With CCSD(T) with measured sublimation enthalpies and rev-vdW-DF2's formation energy of the solid, we obtain for the reaction Ni(dmap)2(g) + 3 SiH2Cl2(g) → NiSi2(s) + CH3N(CH3)CH2C(CH3)O(g) + CH3NCH2(g) + SiCl2(g) + 3/2 C2H2(g) + 5/2 H2(g) + 4 HCl(g) + H2O(g) (dmap: 1-dimethylamino-2-propoxide) a ΔH$_{r}$ at 298 K of 8.27 eV. With ωB97M-V with measured sublimation enthalpies and rev-vdW-DF2's formation energy of the solid, we obtain for the reaction 1/2 Co2(CO)8(g) + Si2H6(g) → CoSi2(s) + 4 CO(g) + 3 H2(g) (remark: this method missed its lab check) a ΔH$_{r}$ at 298 K of -1.56 eV.